Calculated properties

| formula | symmetry | system | method | remark | result |
|---|---|---|---|---|---|
| amorphous Ga₂O₃ | - | O atom (bonded to 3 Ga; 3.91 Å from the defect) at an O vacancy (charge +2; the missing O was bonded to 4 Ga; nearest metals Ga at 2.1 Å, Ga at 2.2 Å, Ga at 2.3 Å, Ga at 2.4 Å and Ga at 3.3 Å) | LAK on r2SCAN geometries | such values missed their lab check; a learned potential made the glass | ¹⁷O NMR quadrupolar coupling parameter C_Q 5.46 MHz |
| amorphous In-Ga-Zn oxide (In:Ga:Zn = 3:1:2) | - | O atom (bonded to 2 In and 2 Zn; 3.89 Å from the defect) at an O vacancy holding one H (charge +1; as H on metal; the missing O was bonded to 1 In and 3 Zn; nearest metals Zn at 2.0 Å, In at 2.1 Å, Zn at 2.4 Å, Zn at 2.5 Å and Zn at 3.4 Å) | LAK on r2SCAN geometries | such values missed their lab check; a learned potential made the glass | ¹⁷O NMR quadrupolar coupling parameter C_Q 2.87 MHz |
| gaseous GaMe2(O2CH) | - | name: (formato)dimethylgallium | B2GP-PLYP-D3(BJ)//ωB97X-D3(BJ) | not checked against measurements | IE_v 10.12 eV; adiabatic IP 9.19 eV; EA_ad (rearranged anion structure) 0.02 eV; VDE of the rearranged anion 1.77 eV |
| HfZrO4 | Pc | vacancy of Hf, an ordered alloy, in its lowest form at each charge | r2SCAN meta-GGA | not checked against measurements | lowest eigenvalue of the elastic dipole tensor in charge state -4, with the Fermi level at the VBM (positive for lattice expansion) 5.4 eV; middle principal elastic dipole moment at charge -4, Fermi level at VBM (sign convention: positive expands the crystal) 18.9 eV; maximum eigenvalue of the elastic dipole tensor Pij for q = -4 and EF = E_VBM (positive = expansive) 19.6 eV |
| W dopant on the Hf site at the 180° (010) domain wall in orthorhombic Pca2_1 HfO₂ | - | locally Pbca wall with tetragonal-mode reversal but no polar-layer shift, one q = +2 defect per 106 Å² of wall, located at (0, 0, 0) in the non-polar parent cell | r2SCAN+rVV10 | not checked against measurements; uncorrected for its images' field, which can attract the wall | domain-wall binding energy of the defect (positive = bound) -0.008 eV; unsigned energy difference of the defect between the two domains 0.000 eV |
| titanium diboride | P6/mmm, No. 191 | neutral Ti vacancy | PBEsol on r2SCAN geometries | not checked against measurements; may not be converged with the cell's size | formation energy with μ_Ti = E_bulk(Ti) 5.60 eV |
| clean (111) surface of copper | - | reaction C5H7O2* + NH3 → Hacac + NH2* at a full inhibitor layer of acetylacetone (enol) (bound by Hacac → C5H7O2* + ½ H2; 2.7 per nm²), 1.48 nm² periodic slab, gas held at 10 Pa | transition-state theory on rev-vdW-DF2//r2SCAN+rVV10 | r2SCAN+rVV10 missed its lab check on layers' densities and losses; includes a rearrangement of the surface; other bonds change too | log10 of the site-normalized net reaction rate in s⁻¹ at 150 °C, with competing channels neglected -2.3; log10 of the site-normalized net reaction rate in s⁻¹ at 250 °C, with competing channels neglected -1.7; log10 of the site-normalized net reaction rate in s⁻¹ at 350 °C, with competing channels neglected -1.3; log10 of the site-normalized net reaction rate in s⁻¹ at 450 °C, with competing channels neglected -0.9 |
| formation of SiF₃(ONH₂) and SiH₃(OH) from SiF₃(OSiH₃) and NH₂OH in aqueous solution | - | pure water as a continuum only, non-dissociated solutes at 1 mol/L | LC-ωPBE-D3(BJ)/SMD//B3LYP-D4 | checked against only a few measurements | ΔrG(25 °C) 24.5 kJ/mol |
| amorphous HfO₂ film surface with an areal OH density of 6.7/nm² | - | reaction [C2H5S]* + Hf(NMe2)4 → NMe2* + [C2H5S]Hf(NMe2)3 (Hf(NMe2)4 = tetrakis(dimethylamido)hafnium) at a full inhibitor layer of ethanethiol (bound by EtSH + OH* → C2H5S* + H2O; 3.3 per nm²), less one molecule per cell,, cell footprint 1.19 nm² | optB88-vdW//r2SCAN+rVV10 | not checked against measurements; in the adsorbed product the ligand only bridges to the surface; one patch of a glass that a learned potential made | ΔEr for forming the adsorbed products from the non-interacting reactants -1.18 eV |
| Zn-substituted NbSi₂(101̄2) (Si-terminated, one Si → Zn, site depth 1.9 Å) | - | - | RPBE on rescaled rev-vdW-DF2 geometries | the same calculation in rev-vdW-DF2 missed its lab check on pure metals | reaction energy ΔE for host + Zn(s) → Zn-substituted host + Si(s) 1.40 eV; E_segr from a like site at 4.1 Å depth to this site (negative if exothermic) 0.24 eV |
| SiH₃Cl* → SiH₃* + Cl* on Si/Ti-terminated Ti₅Si₃(0001) | - | - | optB88-vdW//rev-vdW-DF2 | the same calculation in rev-vdW-DF2 missed its lab check; the program warned about an electronic state; an earlier saddle may be higher; it probably has a faster way to split; no saddle, and the path may rise further | top of the proposed energy profile, referenced to the adsorbed reactant 0.02 eV; E_max of the proposed path vs. gas-phase reactant -2.52 eV |
| the gas-phase ion-pair formation e⁻ + GeMeI2 → GeMeI⁺ + I⁻ + e⁻ | - | - | r2SCAN-D4//ωB97X-D3(BJ) | not checked against measurements | thermochemical threshold Eth(0 K) 6.96 eV |